When Ca8Cu3Ni (Pm) is calculated with BEEF-vdW (remark: doubtful: it includes the strain energy of another functional's geometry), the energy of mixing from Ca2Ni and Ca2Cu in the Pnma structure is -0.665 meV/atom.